Q: What does PET-OMat-S (machine-learned potential) give for orthorhombic CaFeRuSiP (Imm2)?
A: The energy of mixing ΔE_mix (reference states: CaFe2SiP and CaRu2SiP, both in space group I4mm) is 26.31 meV/atom.